DFT results

Calculations on the gas-phase reaction Ga(thd) → Ga + thd (thd: 2,2,6,6-tetramethyl-3,5-heptanedionato) with a collision-limit estimate on ωB97M-V//PBE0-D3(BJ) (remark: not checked against measurements) yield a log10 of an upper bound on the high-pressure rate constant in s⁻¹ (200 °C) of -28.9, a log10 of an upper bound on the high-pressure rate constant in s⁻¹ (300 °C) of -20.7 and a log10 of an upper bound on the high-pressure rate constant in s⁻¹ (400 °C) of -14.9.
Calculations on the gas-phase reaction ZnCl(OMe) → ZnCl + OMe with a collision-limit estimate on ωB97M-V//PBE0-D3(BJ) (remark: not checked against measurements) yield a log10 of an upper bound on the high-pressure rate constant in s⁻¹ (200 °C) of -19.0, a log10 of an upper bound on the high-pressure rate constant in s⁻¹ (300 °C) of -12.6 and a log10 of an upper bound on the high-pressure rate constant in s⁻¹ (400 °C) of -8.1.
Calculations on the gas-phase reaction BH3(AsH3) → BH3 + AsH3 with a collision-limit estimate on CCSD(T)//PBE0-D3(BJ) (remark: not checked against measurements) yield a log10 of an upper bound on the high-pressure rate constant in s⁻¹ (200 °C) of 10.5, a log10 of an upper bound on the high-pressure rate constant in s⁻¹ (300 °C) of 11.6 and a log10 of an upper bound on the high-pressure rate constant in s⁻¹ (400 °C) of 12.4.
With a collision-limit estimate on ωB97M(2)//PBE0-D3(BJ), we obtain for the gas-phase reaction SiH3F → SiH2F + H (remark: not checked against measurements) a log10 of an upper bound on the high-pressure rate constant in s⁻¹ (200 °C) of -26.4, a log10 of an upper bound on the high-pressure rate constant in s⁻¹ (300 °C) of -18.7 and a log10 of an upper bound on the high-pressure rate constant in s⁻¹ (400 °C) of -13.4.
With a collision-limit estimate on ωB97M-V//PBE0-D3(BJ), we obtain for the gas-phase reaction Fe(PF3)4 → Fe(PF3)3 + PF3 (remark: not checked against measurements) a log10 of an upper bound on the high-pressure rate constant in s⁻¹ (200 °C) of 4.6, a log10 of an upper bound on the high-pressure rate constant in s⁻¹ (300 °C) of 7.1 and a log10 of an upper bound on the high-pressure rate constant in s⁻¹ (400 °C) of 8.9.
Calculations on the gas-phase reaction SiF3(OMe) → SiF2(OMe) + F with a collision-limit estimate on r²SCAN-D4//PBE0-D3(BJ) (remark: not checked against measurements) yield a log10 of an upper bound on the high-pressure rate constant in s⁻¹ (200 °C) of -55.4, a log10 of an upper bound on the high-pressure rate constant in s⁻¹ (300 °C) of -42.6 and a log10 of an upper bound on the high-pressure rate constant in s⁻¹ (400 °C) of -33.6.
Calculations on the gas-phase reaction AsH2(OEt) → AsH2 + OEt with a collision-limit estimate on PBE0-D3(BJ) (remark: not checked against measurements) yield a log10 of an upper bound on the high-pressure rate constant in s⁻¹ (200 °C) of -9.7, a log10 of an upper bound on the high-pressure rate constant in s⁻¹ (300 °C) of -4.7 and a log10 of an upper bound on the high-pressure rate constant in s⁻¹ (400 °C) of -1.1.
Calculations on the gas-phase reaction Mo(NtBu)2F2 → Mo(NtBu)2F + F with a collision-limit estimate on ωB97M-V//PBE0-D3(BJ) (remark: not checked against measurements) yield a log10 of an upper bound on the high-pressure rate constant in s⁻¹ (200 °C) of -39.5, a log10 of an upper bound on the high-pressure rate constant in s⁻¹ (300 °C) of -29.5 and a log10 of an upper bound on the high-pressure rate constant in s⁻¹ (400 °C) of -22.4.
With a collision-limit estimate on r²SCAN-D4//PBE0-D3(BJ), we obtain for the gas-phase reaction BiH2(OSiMe3) → BiH2 + OSiMe3 (remark: not checked against measurements) a log10 of an upper bound on the high-pressure rate constant in s⁻¹ (200 °C) of -12.4, a log10 of an upper bound on the high-pressure rate constant in s⁻¹ (300 °C) of -7.0 and a log10 of an upper bound on the high-pressure rate constant in s⁻¹ (400 °C) of -3.2.
Calculations on the gas-phase reaction [InMe2(NEtMe)]2 → 2 InMe2(NEtMe) with a collision-limit estimate on CCSD(T)//PBE0-D3(BJ) (remark: not checked against measurements) yield a log10 of an upper bound on the high-pressure rate constant in s⁻¹ (200 °C) of -2.2, a log10 of an upper bound on the high-pressure rate constant in s⁻¹ (300 °C) of 1.8 and a log10 of an upper bound on the high-pressure rate constant in s⁻¹ (400 °C) of 4.6.
With a collision-limit estimate on r²SCAN-D4//PBE0-D3(BJ), we obtain for the gas-phase reaction ZnMe2(NHMe2) → ZnMe2 + HNMe2 (remark: not checked against measurements) a log10 of an upper bound on the high-pressure rate constant in s⁻¹ (200 °C) of 12.6.
With a collision-limit estimate on PBE0-D3(BJ), we obtain for the gas-phase reaction In(triaz) → In + triaz (triaz: 1,3-diisopropyltriazenido) (remark: not checked against measurements; spin-orbit coupling is treated only roughly) a log10 of an upper bound on the high-pressure rate constant in s⁻¹ (200 °C) of -14.9, a log10 of an upper bound on the high-pressure rate constant in s⁻¹ (300 °C) of -9.3 and a log10 of an upper bound on the high-pressure rate constant in s⁻¹ (400 °C) of -5.5.
Calculations on the gas-phase reaction In(NEtMe) → In + NEtMe with a collision-limit estimate on ωB97M-V//PBE0-D3(BJ) (remark: not checked against measurements; spin-orbit coupling is treated only roughly) yield a log10 of an upper bound on the high-pressure rate constant in s⁻¹ (200 °C) of -9.7, a log10 of an upper bound on the high-pressure rate constant in s⁻¹ (300 °C) of -5.1 and a log10 of an upper bound on the high-pressure rate constant in s⁻¹ (400 °C) of -1.9.
Calculations on the gas-phase reaction AsCl2(hmds) → AsCl2 + hmds (hmds: bis(trimethylsilyl)amido) with a collision-limit estimate on PBE0-D3(BJ) (remark: not checked against measurements) yield a log10 of an upper bound on the high-pressure rate constant in s⁻¹ (200 °C) of -12.4, a log10 of an upper bound on the high-pressure rate constant in s⁻¹ (300 °C) of -6.6 and a log10 of an upper bound on the high-pressure rate constant in s⁻¹ (400 °C) of -2.5.
Calculations on the gas-phase reaction InCl2(iPr-amd) → InCl2 + iPr-amd (iPr-amd: N,N'-diisopropylacetamidinato) with a collision-limit estimate on ωB97M-V//PBE0-D3(BJ) (remark: not checked against measurements) yield a log10 of an upper bound on the high-pressure rate constant in s⁻¹ (200 °C) of -19.1, a log10 of an upper bound on the high-pressure rate constant in s⁻¹ (300 °C) of -12.2 and a log10 of an upper bound on the high-pressure rate constant in s⁻¹ (400 °C) of -7.3.
With a collision-limit estimate on ωB97M-V//PBE0-D3(BJ), we obtain for the gas-phase reaction SiHBr3 → SiHBr2 + Br (remark: not checked against measurements) a log10 of an upper bound on the high-pressure rate constant in s⁻¹ (200 °C) of -23.8, a log10 of an upper bound on the high-pressure rate constant in s⁻¹ (300 °C) of -16.7 and a log10 of an upper bound on the high-pressure rate constant in s⁻¹ (400 °C) of -11.6.